Computed values

gaseous B2H6⁻, doublet, rearranged, anion of: diborane by ωB97X-D3(BJ) (remark: the ion is at best metastable) -> B-B distance 2.086 Å, shortest B-H distance 1.216 Å